When CaIn2TiO6 [Pc] is calculated with r²SCAN, the mass density is 5.68 g cm⁻³, the energy relative to competing phases is 45 meV per atom and the cohesive energy (E_coh) is 5.46 eV per atom.
When TlCaCd4O(OH)6F5 [Pm] is calculated with r2SCAN+rVV10, the formation enthalpy is -1.75 eV per atom.